Within PBE+D3(BJ), Ga3Al3Sb5P [Cm] (remark: doubtful: it includes the strain energy of another functional's geometry) is found to have an energy of mixing from GaAlP2 and GaAlSb2 in the Cm structure of 37.24 meV/atom.